First-principles data

## VCrFe4Pt18 (space group I4/mmm)
GGA-PBEsol results
remark: not the ground state
excess enthalpy over a mechanical mixture of P4/mmm VFe₂Pt₉ and P4/mmm CrFe₂Pt₉: -0.089 meV/atom
Voigt-Reuss-Hill Poisson ratio ν_VRH: 0.319
longitudinal acoustic velocity (polycrystalline average): 4.686 km/s
transverse acoustic velocity v_T in polycrystalline form: 2.414 km/s
Debye temperature (elastic): 330.8 K